| formula | system | functional | remark | result |
|---|---|---|---|---|
| a-SiO₂ (4.1 OH/nm²) | reaction O-[C3H9Si]* + MoO2Cl2 → O-MoOCl2(O[C3H9Si])* at a full inhibitor layer of (dimethylamino)trimethylsilane (bound by SiMe3(NMe2) + H* → SiC3H9* + C2H7N; 2.8 per nm²), lateral cell area: 1.45 nm² | r²SCAN+rVV10 | not checked against measurements; an unconfirmed saddle; one patch of a glass that a learned potential made; the slab has a lower form | saddle-point energy relative to the isolated reactants 0.93 eV; ETS − EIS, with the adsorbed state as initial state (IS) 1.38 eV |
| pristine TiN(100) | reaction [C2H5O]* + Ru(EtCp)(dmpd) → dmpd* + [C2H5O]Ru(EtCp) (Ru(EtCp)(dmpd) = (2,4-dimethylpentadienyl)(ethylcyclopentadienyl)ruthenium) at a full inhibitor layer of ethanol (bound by EtOH → C2H5O* + ½ H2; 6.7 per nm²), lateral cell area: 1.78 nm² | r²SCAN+rVV10 | not checked against measurements; from a constrained structure, not a true saddle; its electronic state is in doubt | saddle-point energy relative to the isolated reactants 5.77 eV; ETS − EIS, with the adsorbed state as initial state (IS) 6.32 eV |
| bare Cu(111) | reaction Ru(tmm)(CO)3 → Ru(tmm)(CO)2* + CO* (Ru(tmm)(CO)3 = tricarbonyl(trimethylenemethane)ruthenium) at a full inhibitor layer of 1-hexyne (bound by BuCCH → C6H9* + ½ H2; 6.1 per nm²), 1.48 nm² cell | r²SCAN+rVV10 | not checked against measurements; a surface atom is drawn up, over an unknown barrier; from a constrained structure, not a true saddle; its electronic state is in doubt | saddle-point energy relative to the isolated reactants 3.27 eV; ETS − EIS, with the adsorbed state as initial state (IS) 3.58 eV; change in transition-state energy due to the inhibitor (inhibited − uninhibited, most favorable site on each) 4.02 eV |
| bare Mo(110) | reaction [C4H9S]* + MoCp2H2 → H* + [C4H9S]MoH(C5H5)2* (MoCp2H2 = bis(cyclopentadienyl)dihydridomolybdenum) at a full inhibitor layer of butanethiol (bound by BuSH → C4H9S* + ½ H2; 5.9 per nm²), less one molecule per cell,, 1.54 nm² cell | rev-vdW-DF2//r²SCAN+rVV10 | not checked against measurements; the top may be a constrained point on the way into the layer | saddle-point energy relative to the isolated reactants 0.59 eV |